Computed values

Within DFT-r2SCAN, orthorhombic V2Ni3Se8 in Pbam, #55 is found to have a DOS effective mass m_d* of the conduction band of 2.5 m0, an effective density of states in the conduction band at 300 K of 9.7e+19 cm^-3, a splitting between the lowest and second-lowest conduction bands of 0.00 eV, an effective mass of a hole (m*_h) of 1.8 m0, a m*_DOS,h of 3.8 m0 and an effective valence band density of states (300 K) of 1.8e+20 cm^-3. tetragonal Sn2AgPdBa in I-4m2, #119 was studied in DFT-r2SCAN, where its plasma frequency ω_p equals 4.70 eV, its rms electron group velocity at E_F equals 6.74 ×10⁵ m/s, its λ × ρ_0 equals 16.2 ×10⁻¹⁶ Ω m², its minimum plasma energy ħω_p equals 4.46 eV, its max. plasma freq. equals 5.13 eV and its resistivity scaling figure of merit ρλ for the best axis equals 15.6 ×10⁻¹⁶ Ω m². orthorhombic In9Pd2La3 in Immm, #71 was studied in DFT-r2SCAN, where its volume per atom equals 24.9 Å³ per atom. orthorhombic ThLiCsSe3 in Cmcm, #63 was studied in r2SCAN + SOC, where its spin splitting of the valence band equals 0.00 meV, its linear-in-k valence-band spin-splitting parameter equals 0.00 eV Å, its magnitude of the conduction-band spin splitting equals 0.00 meV and its spin-splitting parameter α of the conduction band equals 0.00 eV Å. Within r2SCAN+rVV10, monoclinic YNa2SbSe4 in P2/m, #10 is found to have an average Bader volume of Na of 9.6 Å3, an average Bader volume of Y of 15.2 Å3, an average Bader volume of Sb of 21.7 Å3 and an average Bader volume of Se of 36.6 Å3. Within r2SCAN+U, Sr7CaMn5Ti3O24 in Cm is found to have an E_hull of 27 meV/atom and a density of 5.37 g/cm^3. rhombohedral V2Ba3S8 in R-3m, #166 was studied in r2SCAN+rVV10, where its valence-band hole effective mass within the ab plane equals 0.50 m0 and its c-axis hole mass m_h,c equals 19 m0. orthorhombic SnRu2Y2 in Immm, #71 was studied in DFT-r2SCAN, where its average imaginary part of the interband relative permittivity (800–2500 nm) equals 31. Within r2SCAN+rVV10, triclinic Sn2AgKBr6 in P1, #1 is found to have a number of 3p electrons per potassium atom in filled states of 6.0, a K 3p-band center vs. VBM (occupied states) of -13.00 eV, a number of 4d electrons per silver atom in filled states of 9.9, an Ag 4d-band center vs. VBM (occupied states) of -2.30 eV, a number of 5s electrons per tin atom in filled states of 1.9 and a Sn 5s-band center vs. VBM (occupied states) of -5.02 eV. Within DFT-r2SCAN, monoclinic Pu3PdRb2O12 in C2/m, #12 is found to have a local magnetic moment on Pd of 0.33 μ_B. NbPt9Ga2 in P4/mmm was studied in DFT-r2SCAN, where its number of 4d electrons per niobium atom in filled states equals 4.0, its occupied Nb 4d band center relative to the Fermi level equals -4.12 eV, its number of 5d electrons per platinum atom in filled states equals 8.9, its occupied Pt 5d band center relative to the Fermi level equals -3.70 eV, its number of 4s electrons per gallium atom in filled states equals 1.3 and its occupied Ga 4s band center relative to the Fermi level equals -7.06 eV. Within r2SCAN+rVV10, triclinic PaTlRb2I8 in P-1, #2 is found to have a nearest-neighbour Pa–I distance of 2.93 Å, a nearest-neighbour Tl–I distance of 3.33 Å and a nearest-neighbour Rb–I distance of 3.50 Å. Within DFT-r2SCAN, tetragonal In2ZnY3 in P4/mmm, #123 is found to have a density of states at the Fermi level of 0.53 per eV per atom. orthorhombic CoZr3As2 in Pnma, #62 was studied in DFT-r2SCAN, where its average Bader charge of Zr equals 1.34 e, its average Bader charge of Co equals -0.88 e and its average Bader charge of As equals -1.58 e. monoclinic Zn3Ta4Sc2C3 in C2/c, #15 was studied in DFT-r2SCAN, where its number of 3d electrons per scandium atom in filled states equals 1.8, its occupied Sc 3d band center relative to the Fermi level equals -2.30 eV, its number of 5d electrons per tantalum atom in filled states equals 4.1, its occupied Ta 5d band center relative to the Fermi level equals -3.04 eV, its number of 3d electrons per zinc atom in filled states equals 9.9 and its occupied Zn 3d band center relative to the Fermi level equals -7.11 eV. Within DFT-r2SCAN, monoclinic Ga3Ir2Sc2 in C2/m, #12 is found to have an average Bader volume of Sc of 11.0 Å3, an average Bader volume of Ir of 24.7 Å3 and an average Bader volume of Ga of 15.8 Å3.